DFT results

When SnPbSi4Ge6 (#6) is calculated with GGA-PBE, the D(E) averaged from about 0.4 eV below to about 0.4 eV above EF is 0.062 states/eV per atom and the mixing energy relative to SnSi2Ge3 and PbSi2Ge3 in the Pmn21 structure is 1.171 meV/atom. We ran GGA-PBE on the (110) zinc-blende copper(I) chloride surface (13.1 Å film) (remark: doubtful: it includes the strain energy of another functional's geometry) and found that its specific surface energy is -0.23 J/m2. When the (010) ordered Ga0.5Al0.5P surface (#26) (6.7 Å film) is calculated with HSE06@PBE, the ionization potential (IP) is 5.96 eV. When IrNiGaBi (#31) is calculated with LDA, the D(E) averaged from about 0.2 eV below to about 0.2 eV above EF is 0.506 states/eV per atom.